Computed values

Q: What does ωB97M-V//PBE0-D3(BJ) give for the gas-phase reaction [YMe3]2 → 2 YMe3 (remark: not checked against measurements)?
A: The reaction free energy at 700 K and 1 bar is 76 kJ/mol.

Q: What does ωB97M-V//PBE0-D3(BJ) give for the gas-phase reaction Ti(CF3)(OMe)3 → Ti(OMe)3 + CF3?
A: The reaction free energy at 700 K and 1 bar is 113 kJ/mol.

Task: estimate the ωB97M-V//PBE0-D3(BJ) result for the gas-phase reaction Ti(iBu)(OMe)3 → Ti(OMe)3 + iBu.
Answer: reaction free energy at 700 K and 1 bar 67 kJ/mol